First-principles data

Cd₄Ta₃SbO₁₄(112̄0) surface (space group R3̄m) by DFT (r2SCAN) -> surface energy σ 2.15 J/m²